## Ti₃AlN₂ MAX phase, molybdenum-on-titanium substitution (6-fold site), 1 in every 24 substituted
DFT-r2SCAN results
substitutional energy: 3.23 eV

## TaS₂, bismuth-on-sulfur substitution in a sheet, 1 in every 24 substituted
r2SCAN+SOC results
remark: doubtful: it includes the strain energy of another functional's geometry
substitutional energy: 2.13 eV